Calculated properties

Task: estimate the r2SCAN result for Mn6Sn2CN in C2/m (remark: doubtful).
Answer: enthalpy of mixing ΔH_mix from the Cmcm end members Mn3SnN and Mn3SnC 3.548 meV/atom